DFT-r2SCAN predicts that a (10-1) slab of Hf5TaC6 (C2/m, #12) has a workfunction of 3.72 eV.
DFT-r2SCAN predicts that Pb4Re6O19 (I23, #197) has a volume of 13.7 Å³/atom.
RPA, on RPBE's structures predicts that a (001) slab of NaSrPd4Si4 (P4/mmm, #123) (sites: 2) has a RPA adsorption energy of H of -0.16 eV, a CO adsorption energy E_ads calculated within the random-phase approximation (RPA) of -0.07 eV and a RPA relative adsorption energy Ead(H) − Ead(CO) of -0.09 eV.
DFT-r2SCAN gives GdGe26Si26Sb (R3m, #160) a total magnetic moment per atom of 0.00 μ_B/atom.
DFT-r2SCAN gives PdAlO4 (I41md) a total magnetic moment per atom of 0.17 μ_B/atom.
DFT-r2SCAN gives ZrCrGe (Pnma, #62) a G of 77 GPa and an E of 190 GPa.
DFT-r2SCAN predicts that CoVTe2 (P-3m1, #164) has a ρ of 7.30 g cm⁻³, an E_compound − E_competing phases of 95 meV atom⁻¹, a crystal binding energy relative to isolated atoms of 3.79 eV per atom and a D(EF) of 0.55 per eV per atom.
r2SCAN+U gives Ti3V2W(PO4)6 (R3, #146) a G of 59 GPa and an E of 155 GPa.
DFT-r2SCAN predicts that Pr2Ti2O5S2 (I4/mmm, #139) has a ρ of 4.95 g cm⁻³ and an E_compound − E_competing phases of -16 meV atom⁻¹.
DFT-r2SCAN predicts that a neutral missing Mn atom in Mg2MnFe2H10 (P1, #1) has a ΔM_tot per vacancy of 3 Bohr magnetons.
DFT-r2SCAN predicts that Be2Te3O8 (C2/c) has an ε_inf of 3.56, a lowest optical phonon frequency ω_opt(Γ) of 31 cm⁻¹ and a maximum zone-center phonon frequency with LO-TO splitting of 931 cm⁻¹.
DFT-r2SCAN gives MnRuAl2 (Fm-3m) a ρ of 6.42 g cm⁻³, an E_compound − E_competing phases of 38 meV atom⁻¹, a crystal binding energy relative to isolated atoms of 4.72 eV per atom and a D(EF) of 0.42 per eV per atom.